DFT results

At the r2SCAN-D4/SMD//B3LYP-D4 level, the aqueous-phase hydrolysis of the Si-N linkage by water in the Si(NH₂)₃-NHCH₃ cluster representing SiCN (neat H₂O, associative path, 3 added explicit H₂O) (remark: this method missed its lab check; the change with temperature is unreliable; ωB97M-V's Si-N barriers are far below those from measured etch rates) shows a log10 of the Eyring rate per bond in s⁻¹ (80 °C, in pure water) of 3.7 and a log10 of the Eyring rate per bond in s⁻¹ (160 °C, in pure water) of 3.9.

According to r2SCAN-D4/SMD//B3LYP-D4, aqueous-phase Si–N bond cleavage by H2O in the silicon nitride model cluster Si(NH₂)F₂-NH₂ (neat H₂O, associative path, 3 added explicit H₂O) (remark: this method missed its lab check; the change with temperature is unreliable; ωB97M-V's Si-N barriers are far below those from measured etch rates) has a log10 of the Eyring rate per bond in s⁻¹ (80 °C, in pure water) of 7.5 and a log10 of the Eyring rate per bond in s⁻¹ (160 °C, in pure water) of 6.8.

At the PBE0-D3(BJ)/SMD//B3LYP-D4 level, the aqueous cleavage of the Hf-N bond of Hf(NH2)3-NHHf(NH2)3 (a cluster model of a nitrogen-rich nitride of Hf) by water (microsolvated by 3 additional waters, hydrolysis in pure water) (remark: this method missed its lab check; the change with temperature is unreliable; the metal has fewer neighbors than in many solids, so may react far more easily than its film; the metal may hold too few waters; ωB97M-V's barriers on metals are below measured ones; forms with a further bridge, which can be much lower, were left out) shows a log10 of the Eyring rate per bond in s⁻¹ (80 °C, in pure water) of 5.7 and a log10 of the Eyring rate per bond in s⁻¹ (160 °C, in pure water) of 7.0.

According to PBE0-D3(BJ)/SMD//B3LYP-D4, the aqueous-phase hydrolysis of the Al-O linkage by water in the Al(OH)F(H₂O)-OAl(OH)₂(H₂O) cluster representing Al₂O₃ (microsolvated by 3 additional waters, hydrolysis in pure water) (remark: this method missed its lab check; the change with temperature is unreliable; the metal has fewer neighbors than in many solids, so may react far more easily than its film; the metal may hold too few waters; ωB97M-V's barriers on metals are below measured ones; forms with a further bridge, which can be much lower, were left out) has a log10 of the Eyring rate per bond in s⁻¹ (80 °C, in pure water) of 8.0 and a log10 of the Eyring rate per bond in s⁻¹ (160 °C, in pure water) of 7.8.

According to r2SCAN-D4/SMD//B3LYP-D4, the aqueous cleavage of the Hf-O bond of Hf(OH)3-OSi(OH)3 (a cluster model of a silicate of Hf) by acid hydrolysis with H3O⁺ (3 further explicit waters, etchant at 1 mol/L, hydrolysis) (remark: this method missed its lab check; the change with temperature is unreliable; the metal has fewer neighbors than in many solids, so may react far more easily than its film; the metal may hold too few waters; ωB97M-V's barriers on metals are below measured ones; forms with a further bridge, which can be much lower, were left out) has a log10 of the Eyring rate per bond in s⁻¹ (80 °C, 1 mol/L of etchant) of 3.9 and a log10 of the Eyring rate per bond in s⁻¹ (160 °C, 1 mol/L of etchant) of 5.3.

At the DLPNO-CCSD(T)/CBS//B3LYP-D4 plus ωB97M-V/SMD solvation level, Si–Si bond cleavage by water in the Si cluster model Si(SiH₃)₂(OH)-SiH₃ in the aqueous phase (no further explicit waters, etchant at 1 mol/L, direct path with no adduct) (remark: this method missed its lab check; the change with temperature is unreliable) shows a log10 of the Eyring rate per bond in s⁻¹ (80 °C, in pure water) of -11.7 and a log10 of the Eyring rate per bond in s⁻¹ (160 °C, in pure water) of -8.0.

At the r2SCAN-D4/SMD//B3LYP-D4 level, splitting of Si(OSiH₃)₃–CH₃ (a cluster mimicking low-k organosilica) at the Si–C bond by HF₂⁻ under aqueous conditions (3 added explicit waters, c(etchant) = 1 mol/L, along the associative path) (remark: this method missed its lab check; the change with temperature is unreliable) shows a log10 of the Eyring rate per bond in s⁻¹ (80 °C, 1 mol/L of etchant) of -10.4.

According to PBE0-D3(BJ)/SMD//B3LYP-D4, the cleavage of the Si–O bond by aqueous OH⁻ in the SiF₃-OSi(OH)₃ cluster model of SiO₂ (3 added explicit waters, c(etchant) = 1 mol/L, along the associative path) (remark: this method missed its lab check; the change with temperature is unreliable) has a log10 of the Eyring rate per bond in s⁻¹ (80 °C, 1 mol/L of etchant) of 2.3.

At the r2SCAN-D4/SMD//B3LYP-D4 level, H₃PO₄-promoted Si–N bond cleavage by H2O in aqueous solution at a Si(NH₂)-NH corner of the silicon nitride model cage Si₄(NH)₆ (H on the other corners) (3 added explicit waters, c(etchant) = 1 mol/L, along the associative path) (remark: this method missed its lab check; the change with temperature is unreliable; ωB97M-V's Si-N barriers are far below those from measured etch rates) shows a log10 of the Eyring rate per bond in s⁻¹ (80 °C, 1 mol/L of etchant) of 10.2 and a log10 of the Eyring rate per bond in s⁻¹ (160 °C, 1 mol/L of etchant) of 8.7.

At the PBE0-D3(BJ)/SMD//B3LYP-D4 level, Ge-O bond breaking by HF(aq) in a cluster model of germanium (GeH₂(GeH₃)-OH) (3 added explicit waters, c(etchant) = 1 mol/L, along the associative path) (remark: this method missed its lab check; the change with temperature is unreliable) shows a log10 of the Eyring rate per bond in s⁻¹ (80 °C, 1 mol/L of etchant) of 1.9.

At the ωB97M-V/C-PCM//B3LYP-D4 level, the aqueous cleavage of the Si-O bond of SiF3-OSO2OH (a cluster model of SiO2 in sulfuric acid) by acid hydrolysis with H3O⁺ (3 further explicit waters, etchant at 1 mol/L, associative path) (remark: this method missed its lab check; the change with temperature is unreliable; a lower path may exist; probably too high, as the hydronium must stay beside the bond) shows a log10 of the Eyring rate per bond in s⁻¹ (80 °C, 1 mol/L of etchant) of 3.5 and a log10 of the Eyring rate per bond in s⁻¹ (160 °C, 1 mol/L of etchant) of 3.1.

According to r2SCAN-D4/SMD//B3LYP-D4, the aqueous-phase reaction of HF with Si(SiH₃)₃-SiH₃ (Si cluster model) that breaks the Si-Si bond (3 added explicit waters, c(etchant) = 1 mol/L, along the associative path) (remark: this method missed its lab check; the change with temperature is unreliable) has a log10 of the Eyring rate per bond in s⁻¹ (80 °C, 1 mol/L of etchant) of -10.2.